gas-phase dissociation BMe(NMe3)⁺ → BMe + NMe3⁺ | ωB97M-V//ωB97X-D3(BJ) (remark: not checked against measurements) | D(0 K) 2.93 eV
gas-phase dissociation SnH3(NEt2)⁺ → SnH2(NEt2) + H⁺ | ωB97M-V//ωB97X-D3(BJ) (remark: not checked against measurements) | D(0 K) 9.19 eV
anion fragmentation (AsH2(OH)⁻ → AsH2 + OH⁻, gas phase) | ωB97M-V//ωB97X-D3(BJ) (remark: not checked against measurements; more diffuse functions might bind the anion more; the ion is at best metastable) | D(0 K) 1.09 eV
gas-phase dissociation TeCl(NHMe)⁻ → Te(NHMe) + Cl⁻ | ωB97M-V//ωB97X-D3(BJ) (remark: not checked against measurements) | D(0 K) 0.63 eV
dissociation of gaseous GeCl2(OH2)⁺ into GeCl(OH2) and Cl⁺ | ωB97M-V//ωB97X-D3(BJ) (remark: not checked against measurements) | D(0 K) 8.06 eV
gas-phase dissociation Se(vinyl)Cl⁺ → SeCl + C2H3⁺ | ωB97M-V//ωB97X-D3(BJ) (remark: not checked against measurements) | D(0 K) 2.91 eV
the gas-phase dissociation BH2(NCO)⁺ → BH2⁺ + NCO | ωB97M-V//ωB97X-D3(BJ) (remark: not checked against measurements) | D(0 K) 3.52 eV
reaction CrO2Cl2⁺(g, rearranged) → CrO2Cl⁺(g) + Cl(g) | ωB97M-V//ωB97X-D3(BJ) (remark: not checked against measurements; unsure, as CCSD(T) disagrees; the double hybrid and the other functionals disagree) | D(0 K) 2.35 eV
gas-phase dissociation AlH2(OMe)⁺ → AlH2⁺ + OCH3 | ωB97M-V//ωB97X-D3(BJ) (remark: not checked against measurements) | D(0 K) 2.13 eV
IrHF2⁻(g) → IrHF(g) + F⁻(g) | ωB97M-V//ωB97X-D3(BJ) (remark: not checked against measurements; a ground state's spin is unsure) | D(0 K) 3.79 eV
RuOF⁺ formation from gaseous RuO2F⁺ by neutral loss of O | ωB97M-V//ωB97X-D3(BJ) (remark: not checked against measurements; unsure, as CCSD(T) disagrees; the double hybrid and the other functionals disagree; a ground state's spin is unsure) | D(0 K) 2.44 eV
gas-phase dissociation CuCp(py)⁻ → Cu(py)⁻ (as loosely held pieces) + Cp, py: pyridine | ωB97M-V//ωB97X-D3(BJ) (remark: not checked against measurements) | D(0 K) 2.97 eV
gas-phase dissociation Ta(NEt2)3⁻ → Ta(NEt2)2 + NEt2⁻ | ωB97M-V//ωB97X-D3(BJ) (remark: not checked against measurements; more diffuse functions might bind the anion more; the ion is at best metastable) | D(0 K) 2.83 eV
dissociation of gaseous FeOF⁺ into FeO and F⁺ | ωB97M-V//ωB97X-D3(BJ) (remark: not checked against measurements; the double hybrid and the other functionals disagree; a ground state's spin is unsure) | D(0 K) 11.53 eV
gas-phase dissociation CuMe⁺ → Cu + CH3⁺ | ωB97M-V//ωB97X-D3(BJ) (remark: not checked against measurements) | D(0 K) 3.60 eV
gas-phase dissociation Ti(MeCp)Cl3⁻ → TiCl3⁻ + MeCp | ωB97M-V//ωB97X-D3(BJ) (remark: not checked against measurements) | D(0 K) 3.16 eV